Computed values

At the r2SCAN+D3(BJ) level, a neutral S vacancy (site 8 of 8) in SnHfNb2S8 [P3m1] (48-atom cell, from the pure elements) shows a formation energy of 2.08 eV.

At the PW91 level, the Cu_i⁰ defect in ordered GaP0.5As0.5 [Cm] (under -0.75% of biaxial strain in the (11-20) plane ({110} on the underlying cubic axes), 36-atom cell, from the pure elements) (remark: doubtful: it includes the strain energy of another functional's geometry) shows a formation energy of 2.24 eV.

According to HSEsol, VHfO4 [Cmmm] has a calculated band gap of 2.37 eV.

At the GGA-PBEsol level, Ge2SiC [P3m1] shows a lattice constant a of 3.541 Å and a lattice constant c of 6.004 Å.